formula  case  theory  remark  core-level C 1s binding-energy shift (relative to C bonded to 3 H and N in gaseous Hf(NMe2)4, a mean over 8 such atoms, after adding the adsorbate-free surface's work function) [eV]  final-state (screening) part of the C 1s shift (relative to C bonded to 3 H and N in gaseous Hf(NMe2)4, a mean over 8 such atoms, after adding the adsorbate-free surface's work function) [eV]
bare Mo(110) slab  C atom (bonded to 3 H and N; one of 8 alike) of intact adsorbed Hf(NMe2)4, areal coverage of 0.89 per square nanometer  r2SCAN ΔSCF on r2SCAN+rVV10 geometries  not checked against measurements; the hole is probably overscreened in this small cell; a charge-transfer final state, so the main line may lie higher  0.31  -1.52